Calculated properties

Within HSE06, S_O in delafossite CuInO2 (space group R-3m) (3.12% S doping) is found to have a unit-cell edge length a of 3.327 angstrom, a c of 17.47 angstrom, a mean distance between the dopant and the closest atom of 2.012 angstrom and a lattice volume change on a per-atom basis of 1.742 %. Within r2SCAN, As_Si in Mg2YSi2 (space group P2/m) (site fraction 1/12) is found to have a unit-cell edge length a of 4.183 angstrom, a unit-cell edge length b of 4.174 angstrom, a c of 5.765 angstrom, a mean distance between the dopant and the closest atom of 2.341 angstrom and a lattice volume change on a per-atom basis of 0.201 %. Within r2SCAN, Zn substituting for V in C15 TaV2 (space group Fd-3m) (1 in 16) is found to have a unit-cell edge length a of 7.105 angstrom, a ⟨d⟩ from the doped site to its 6 NNs of 2.553 angstrom and a lattice volume change on a per-atom basis of 0.097 %. A vanadium substitutional on Cr in CrN (space group I4/mmm) (site fraction 1/16) was studied in r2SCAN, where its unit-cell edge length a equals 2.939 angstrom, its c equals 4.143 angstrom, its ⟨d⟩ from the doped site to its 6 NNs equals 2.087 angstrom and its lattice volume change on a per-atom basis equals -0.066 %. Y6RuRh5 (space group Cmmm) was studied in r2SCAN, where its unit-cell edge length a equals 4.827 angstrom, its unit-cell edge length b equals 14.48 angstrom, its c equals 6.812 angstrom, its mass per unit volume equals 8.013 g/cm³, its average nearest-neighbor distance equals 2.947 angstrom and its separation of the closest pair of atoms equals 2.941 angstrom. Within PBEsol, I_Cl in Eu2H3Cl (space group P-3m1) (site fraction 1/4) is found to have a unit-cell edge length a of 3.967 angstrom, a c of 6.794 angstrom and a ⟨d⟩ from the doped site to its 14 NNs of 3.255 angstrom. Within HSE06, Ga6As5Sb (space group Pm) is found to have a unit-cell edge length a of 7.057 angstrom, a unit-cell edge length b of 4.073 angstrom and a c of 9.977 angstrom. As_N (site 3 of 4) in InGaN2 (space group Pc) (site fraction 1/16) was studied in r2SCAN, where its unit-cell edge length a equals 6.550 angstrom, its unit-cell edge length b equals 5.845 angstrom, its c equals 6.505 angstrom, its ⟨d⟩ from the doped site to its 4 NNs equals 2.397 angstrom and its lattice volume change on a per-atom basis equals 4.302 %. Within r2SCAN, Ti3CuZn2 (space group P4/mmm) is found to have a unit-cell edge length a of 2.807 angstrom, a c of 11.29 angstrom, a mass per unit volume of 6.308 g/cm³, an average nearest-neighbor distance of 2.722 angstrom and a separation of the closest pair of atoms of 2.681 angstrom. Within PBEsol, V substituting for La in LaNiO3 (space group R-3c) (1 in 8) is found to have a unit-cell edge length a of 5.369 angstrom, a c of 13.09 angstrom and a lattice volume change on a per-atom basis of -0.331 %. Within r2SCAN, W substituting for Ti (13-fold site) in Ti6FeIn2 (space group P-62m) (1 in 18) is found to have a unit-cell edge length a of 7.631 angstrom, a c of 3.115 angstrom, a ⟨d⟩ from the doped site to its 13 NNs of 2.981 angstrom and a lattice volume change on a per-atom basis of -0.660 %. Within r2SCAN, Ta_Nb in Ti2NbRuAl4 (space group Pmmm) (site fraction 1/4) is found to have a unit-cell edge length a of 3.943 angstrom, a unit-cell edge length b of 3.973 angstrom, a c of 7.901 angstrom, a ⟨d⟩ from the doped site to its 12 NNs of 2.851 angstrom and a lattice volume change on a per-atom basis of -0.084 %. Co_Sc in rock-salt ScSe (space group Fm-3m) (site fraction 1/16) was studied in r2SCAN, where its unit-cell edge length a equals 5.472 angstrom, its ⟨d⟩ from the doped site to its 6 NNs equals 2.402 angstrom and its lattice volume change on a per-atom basis equals 0.582 %. Mn_Co in FeCoNiAl (space group F-43m) (site fraction 1/8) was studied in PBEsol, where its unit-cell edge length a equals 5.656 angstrom, its ⟨d⟩ from the doped site to its 8 NNs equals 2.458 angstrom and its lattice volume change on a per-atom basis equals 0.247 %. Within r2SCAN, Ti substituting for Nb in NbCo7 (space group Fm-3m) (1 in 4) (remark: doubtful) is found to have a unit-cell edge length a of 7.163 angstrom, a ⟨d⟩ from the doped site to its 12 NNs of 2.512 angstrom and a lattice volume change on a per-atom basis of -0.257 %. In_Zn in Cd3ZnSe3Te (space group Pm) (site fraction 1/4) was studied in r2SCAN, where its unit-cell edge length a equals 7.160 angstrom, its unit-cell edge length b equals 4.369 angstrom, its c equals 7.556 angstrom, its ⟨d⟩ from the doped site to its 4 NNs equals 2.740 angstrom and its lattice volume change on a per-atom basis equals 2.782 %. Within r2SCAN, Al_Zn in SrZnSn (space group P63/mmc) (site fraction 1/8) is found to have a unit-cell edge length a of 4.588 angstrom, a c of 9.363 angstrom, a ⟨d⟩ from the doped site to its 3 NNs of 2.680 angstrom and a lattice volume change on a per-atom basis of 0.809 %. Within r2SCAN, Ga7P2As5 (space group Cm) is found to have a unit-cell edge length a of 17.28 angstrom, a unit-cell edge length b of 3.963 angstrom and a c of 9.703 angstrom. Bi_V (site 1 of 3) in HfV3O8 (space group Pmmm) (site fraction 1/9) was studied in r2SCAN, where its unit-cell edge length a equals 3.071 angstrom, its unit-cell edge length b equals 6.542 angstrom, its c equals 6.538 angstrom, its ⟨d⟩ from the doped site to its 6 NNs equals 2.224 angstrom and its lattice volume change on a per-atom basis equals 4.066 %. Bi_Ti in Ti2ZnN MAX phase (25% Bi doping) was studied in r2SCAN, where its unit-cell edge length a equals 3.120 angstrom, its c equals 15.07 angstrom, its ⟨d⟩ from the doped site to its 3 NNs equals 3.016 angstrom and its lattice volume change on a per-atom basis equals 22.07 %. Within r2SCAN, Ag4Cu3 (space group R-3m) is found to have a unit-cell edge length a of 2.794 angstrom and a c of 46.43 angstrom. Hg2Zn3Se3Te2 (space group Cm) was studied in HSE06, where its unit-cell edge length a equals 14.23 angstrom, its unit-cell edge length b equals 4.277 angstrom, its c equals 10.48 angstrom, its mass per unit volume equals 6.516 g/cm³, its average nearest-neighbor distance equals 2.552 angstrom and its β angle of the conventional unit cell equals 119.5 deg. Te_Se in PbSnSSe (space group P21/m) (site fraction 1/8) was studied in r2SCAN (remark: doubtful: the cells may differ in a second way, such as a distortion that only some of them made, so their differences needn't come from the stated change), where its unit-cell edge length a equals 7.534 angstrom, its unit-cell edge length b equals 4.251 angstrom, its c equals 7.515 angstrom, its ⟨d⟩ from the doped site to its 6 NNs equals 3.182 angstrom and its lattice volume change on a per-atom basis equals 2.577 %. Sn2Ge2SSe7 (space group Pm) was studied in r²SCAN+D3(BJ), where its unit-cell edge length a equals 6.402 angstrom, its unit-cell edge length b equals 3.694 angstrom and its c equals 12.27 angstrom. Ni_Fe in L12 Fe3Pt (space group Pm-3m) (site fraction 1/24) was studied in PBEsol, where its unit-cell edge length a equals 3.671 angstrom, its ⟨d⟩ from the doped site to its 12 NNs equals 2.566 angstrom and its lattice volume change on a per-atom basis equals -0.160 %. Pt_Co in Fe6CoNi5 (space group P4/mmm) (site fraction 1/4) was studied in PBEsol, where its unit-cell edge length a equals 3.515 angstrom, its c equals 10.58 angstrom, its ⟨d⟩ from the doped site to its 12 NNs equals 2.538 angstrom and its lattice volume change on a per-atom basis equals 1.238 %. Within r2SCAN, ScAgGa (space group Immm) is found to have a unit-cell edge length a of 4.461 angstrom, a unit-cell edge length b of 6.400 angstrom, a c of 7.745 angstrom, a mass per unit volume of 6.684 g/cm³, an average nearest-neighbor distance of 2.692 angstrom and a separation of the closest pair of atoms of 2.511 angstrom. Within r2SCAN, Sr_Ba in Ba4Sb3 (space group I-43d) (site fraction 1/16) is found to have a unit-cell edge length a of 10.49 angstrom, a ⟨d⟩ from the doped site to its 9 NNs of 3.730 angstrom and a lattice volume change on a per-atom basis of -0.877 %. Within r2SCAN, O_N in Ta4Al2CN (space group P-3m1) (site fraction 1/4) is found to have a unit-cell edge length a of 3.011 angstrom, a c of 14.28 angstrom, a ⟨d⟩ from the doped site to its 6 NNs of 2.256 angstrom and a lattice volume change on a per-atom basis of 0.110 %. CsRbAs3 (space group Fmmm) was studied in r2SCAN, where its unit-cell edge length a equals 9.179 angstrom, its unit-cell edge length b equals 10.31 angstrom and its c equals 16.18 angstrom. Within r2SCAN, Zr_Ba in BaCuSn (space group P4/nmm) (site fraction 1/8) is found to have a unit-cell edge length a of 4.660 angstrom, a c of 7.778 angstrom, a ⟨d⟩ from the doped site to its 10 NNs of 3.151 angstrom and a lattice volume change on a per-atom basis of -2.590 %. Within r2SCAN, P substituting for N (next to 1 Ti and 5 Zr) in Zr3TiN4 (space group I4/mmm) (1 in 16) is found to have a unit-cell edge length a of 4.579 angstrom, a c of 9.088 angstrom, a ⟨d⟩ from the doped site to its 6 NNs of 2.414 angstrom and a lattice volume change on a per-atom basis of 3.517 %.